DFT results

strained cells' levels (r2SCAN, without spin-orbit coupling) run on Sc5Pt2Au3Sn3Bi2 in Imm2, temperature: 300, bands: hse06, carriers: holes, doping: 19 finished: hole deformation potential = 2.2 eV
DFT (r2SCAN) run on La3InSiTe7 in P63 finished: V/N = 32.9 A^3/atom
r2SCAN+rVV10 run on Cd2In6Sn2AsP9 in P1 finished: V/N = 25.6 A^3/atom
DFT (r2SCAN) run on GaAlTeO6 in Cmmm, orthorhombic finished: highest principal lattice thermal conductivity (LTC) at 300 K from an r2SCAN phonon BTE calculation = 26.98 W/m-K
r2SCAN+U run on Mg3NiSi2O8 in R-3m finished: calculated min. direct gap = 3.96 eV
DFT-PBEsol run on Co4Si7P in P-43m, cubic finished: room-temperature resistivity = 10.7 uOhm cm
DFT (r2SCAN) run on intermetallic LaY2Ga in P4/mmm, tetragonal finished: E_form = -0.34 eV per atom
rev-vdW-DF2 run on silver bromide (Ag2Br) in Cmcm, orthorhombic finished: ρ_calc = 7.11 g/cm^3, decomposition energy (negative if stable) = 59 meV atom⁻¹, DOS at E_F = 0.12 per eV per atom
DFT (r2SCAN) run on Sc4As2Se3 in Immm finished: incompressibility = 69 GPa
r2SCAN+D4 run on Zr4N3Cl2 in P-3m1, trigonal finished: V/N = 15.2 A^3/atom
PBEsol, with the gap widened to HSE06's run on InAl3Sb4 in P-43m finished: high-frequency dielectric constant with the band gap corrected to the HSE06 value = 11.0, static dielectric constant with the band gap corrected to the HSE06 value = 12.5
DFT (r2SCAN) run on intermetallic MnPtAl in P63/mmc, hexagonal finished: bandwidth of hyperbolic dispersion = 0.00 eV, C* value in CIELAB colour space = 6, L* = 79, color coordinate a* = 0.00, CIELAB yellow-blue coordinate b* = 6, lowest plasma energy ħω_p over all polarisations = 6.29 eV
Boltzmann equation in the hybrid HSE06 run on alpha-bismuth tetratitanate, temperature: 300 finished: HSE06-BTE ⟨κ_l⟩ at 300 K = 2.75 W/m-K, lowest directional lattice thermal conductivity at 300 K from the Boltzmann transport equation with HSE06 = 2.25 W/m-K, max-to-min anisotropy ratio of the phonon thermal conductivity at 300 K from HSE06 BTE calculations = 1.45, mean relative phonon linewidth at 300 K (HSE06) = 3.8 %, fraction of the lattice thermal conductivity due to wave-like tunneling at 300 K with the HSE06 hybrid functional = 33 %
DFT (r2SCAN) run on Ba3Mg2As2F4 in I4/mmm, tetragonal finished: magnetic moment per atom = 0.00 μB/atom
hybrid DFT (HSE06) run on Ba3Tm4O9 in R32 (remark: 4f moments left out) finished: magnetic moment per atom = 0.00 μB/atom
DFT (r2SCAN) run on chromium technetium carbide (Cr3Tc2C4) in R3m, rhombohedral, (0001)-oriented surface, no spin finished: workfunction = 4.32 eV
Meep, on r2SCAN with the gap of HSE06 run on calcium mercury titanium oxide (CaHgTi2O6) in Pmc21, orthorhombic finished: efficiency of one zone of a flat lens at a wavelength of 633 nm = 52 %
r2SCAN+U run on molybdic oxide in R3c, rhombohedral finished: ρ_calc = 4.45 g/cm^3, decomposition energy (negative if stable) = 14 meV atom⁻¹ [measured: MoO3 (orthorhombic, Pnma): density 4.69 g/cm³]
DFT (r2SCAN) run on titanium tungsten oxide (TiW18O38) in C2/m, monoclinic finished: ρ_calc = 10.43 g/cm^3, decomposition energy (negative if stable) = 59 meV atom⁻¹, cohesive energy = 6.60 eV per atom, DOS at E_F = 0.16 per eV per atom
Boltzmann equation in PET-MAD, on a structure that the potential relaxed and DFT didn't run on platinum diphosphide in Pa-3, cubic, temperature: 300 finished: mean LTC at 300 K (phonon Boltzmann equation, machine-learned force field) = 47.45 W/m-K, κ_L along the highest-κ_L direction (BTE, MLIP, 300 K) = 47.45 W/m-K, lowest principal lattice thermal conductivity (LTC) at 300 K from a phonon BTE calculation with a machine learning potential (MLP) = 47.45 W/m-K, κ_L,max/κ_L,min at 300 K (MLIP, BTE) = 1.00, average isotopically pure lattice thermal conductivity at 300 K (BTE, machine-learning potential) = 48.77 W/m-K, mean relative phonon linewidth at 300 K (BTE, machine-learning potential) = 0.30 % [measured: thermal conductivity 0.26 W/(cm K) (polycrystal, 300 K, hot-pressed sample)]
r2SCAN+rVV10 run on intermetallic KAu11Ga20 in P-3m1, trigonal finished: magnetic moment per atom = 0.00 μB/atom
DFT (r2SCAN) run on Sr2AgHg2V3O12 in I41/acd finished: V/N = 14.1 A^3/atom
DFT (r2SCAN) run on Ti8O5N3F8 in P4/mmm, tetragonal finished: V/N = 10.7 A^3/atom
DFT-PBEsol run on tantalum chromium germanide (TaCrGe) in P-62m, hexagonal finished: E_form = -0.29 eV per atom